NiTe₂Zn (P3̄m1), (101̄0) slab, 14.6 Å film by r²SCAN (remark: doubtful: it includes the strain energy of another functional's geometry) => surface energy 0.2 J/m²
Cu3Au-type Ag₃Au, (111) slab, 4.7 Å film by PBEsol => surface energy 1.0 J/m²
IrO2 (P42/mnm), (001) surface, 4.8 Å film by PBE => surface energy 2.5 J/m²
GeMgO₃ (C2/m), (001) slab, 18.7 Å film by MACE-MPA-0 (machine-learned potential) => surface energy 0.6 J/m²